tetragonal beryllium oxide (P4₂/mnm), uniaxially strained by -3% along [100], zero transverse strain by r2SCANh -> computed min. direct gap 9.323 eV; vs experiment: unstrained BeO (bromellite, P63mc): band gap 10.2 eV
monoclinic silver pyrosilicate (P2/c) by GW (G0W0@PBEsol) -> computed min. direct gap 1.403 eV
chalcopyrite copper aluminum ditelluride, +0.8% strain applied along the [100] axis by HSE06 hybrid DFT -> computed min. direct gap 2.188 eV, strain energy Es 0.212 meV/atom, uniaxial tensile stress (negative in compression) 0.328 GPa; vs experiment: unstrained CuAlTe2 (I-42d): band gap 2.06 eV (approximate)
orthorhombic Al₃B₄P₅As₂ (Imm2), +0.75% (010) biaxial strain by HSE06 hybrid DFT -> computed min. direct gap 0.723 eV
rhodochrosite (MnCO3) (R-3c) by HSE06 hybrid DFT -> computed min. direct gap 5.453 eV, largest atomic spin magnetic moment 4.611 μB; vs experiment: ordered moment 5 μB (calcite, for Mn)
rhombohedral MgCd₃S₂Se₂ (R3m) by PBE0 -> computed min. direct gap 2.555 eV
kyanite (Al₂SiO₅) (P1̄), -1.2% (100) biaxial strain by HSEsol -> computed min. direct gap 7.915 eV; vs experiment: unstrained Al2SiO5 (kyanite, P-1): band gap 9.4 eV (300 K, normal-incidence specular reflectance)
ilmenite-type ZnTiO3 (R-3), +2% biaxial strain in the (0001) plane by HSE06 hybrid DFT -> computed min. direct gap 4.811 eV, strain energy Es 10.26 meV/atom, average in-plane stress (tensile positive) 8.410 GPa; vs experiment: unstrained ZnTiO3 (R-3): band gap 3.1 eV